DFT results

the reaction NiCl2* → NiCl* + Cl* on Ni-terminated δ-Ni2Si(100) (axes b < a < c) precovered with 22.9 Ni per nm², 1.05 nm² cell / RPBE//rev-vdW-DF2 (remark: no saddle was found on the path) / energy of the proposed path's top above the separately adsorbed products 0.30 eV / energy of the proposed path's top relative to the gas-phase reactant -2.91 eV / energy of the proposed path's top less that on the clean surface, both relative to the gas -0.39 eV
clean (111) surface of Cu2O, surface Cu atom (bonded to O, and to N of the adsorbate; 0.4 Å below the adsorbate-free surface's top heavy atom) beside reacted SiH2(NEt2)2 (split into C8H21N2Si (on Cu and O) and H (on Cu)), coverage 0.81 per nm² / r²SCAN+rVV10 (remark: another termination may be more stable; the surface is metastable, as it has a lower form; includes a rearrangement of the slab; other products may be lower) / bond length Cu-O 1.84 Å / bond length Cu-N (to the adsorbate) 1.96 Å
ZnTe [F-43m, no. 216], Cu_Zn defect, in its lowest form at each charge / DD-r²SCAN (remark: not checked against measurements) / isotropic principal value of the elastic dipole (positive if it expands the crystal) (charge -1, Fermi level at the valence band top) -2.6 eV
CuCl surface with (110) orientation, ligand transfer Cl* + BBr3 → Br* + BClBr2, which hands Br to a top Cu atom (originally bonded to 3 Cl), 1.60 nm² cell / transition-state theory on r²SCAN+rVV10 (remark: this method missed its lab check on barriers; the whole slab distorted, so it may not be the real surface) / log10 of the rate of crossing the barrier in s⁻¹ (from the gas at 1 Torr, per free site, 150 °C) 0.5 / log10 of the rate of crossing the barrier in s⁻¹ (from the gas at 1 Torr, per free site, 250 °C) 0.4 / log10 of the rate of crossing the barrier in s⁻¹ (from the gas at 1 Torr, per free site, 350 °C) 0.4 / log10 of the rate constant of crossing the barrier in s⁻¹ (from the adsorbed state, 150 °C) 5.5 / log10 of the rate constant of crossing the barrier in s⁻¹ (from the adsorbed state, 250 °C) 6.7 / log10 of the rate constant of crossing the barrier in s⁻¹ (from the adsorbed state, 350 °C) 7.4
hafnon (HfSiO4), Ti_Hf defect, charge -1, spin 1/2, about D2d symmetry / r²SCAN on HSE06 geometries / net spin on all the Hf atoms 0.01 electrons / net spin on all the O atoms 0.06 electrons / net spin on all the Si atoms 0.01 electrons / net spin on all the Ti atoms 0.92 electrons
diamond (C), (Al_C–S_C) defect complex, charge 0, spin 1/2, about Cs symmetry, nucleus: C with 4 C at 1.51 to 1.55 Å, 3.92 Å from the atom with the most spin, mean of 2 alike / PBEsol on HSE06 geometries / isotropic ¹³C hyperfine coupling a 30.4 MHz / axial ¹³C hyperfine coupling b (A∥ = a + 2b) 1.63 MHz / net spin on the atom (in its Voronoi cell) 0.020 electrons
(101)-oriented alpha-cristobalite SiO2 with 4.9 Q3 Si-OH surface sites per nm², band of the bend of OH bonded to Si (mixed with the Si-O stretch of OH bonded to Si; motion of the slab's own bonds; 5 modes per cell) at the reacting site after the step Hf-O-H* + ZrCl4 → Hf-O-ZrCl3* + HCl (earlier: HfCl4 binds at O-H and loses Cl as HCl, then H2O replaces the grafted group's Cl with OH, releasing HCl (three times)), 1.6 nm² cell / r²SCAN+rVV10 (remark: not checked against measurements; the product may have lower forms) / infrared intensity (per cell, field normal to the surface) 330 km/mol
amorphous In-Zn oxide (In:Zn = 1:5), Zn atom (with a share of the trapped electrons; neighbours O at 1.96, 2.02 and 2.04 Å; nearest metal In at 2.55 Å; 2.52 Å from the defect) at an O vacancy holding one H (charge -1; as H on metal; the missing O was bonded to 4 Zn; nearest metals Zn at 1.9 Å, Zn at 1.9 Å, Zn at 2.0 Å, Zn at 2.5 Å and In at 3.0 Å) / HSE06 on r²SCAN geometries (remark: such values missed their lab check; a learned potential made the glass; it may ionize in a larger cell; metals trap two of the electrons, and in HSE06 such forms are almost never as stable as charge +1) / quadrupole coupling C_Q of ⁶⁷Zn -18.7 MHz / field-gradient asymmetry η 0.57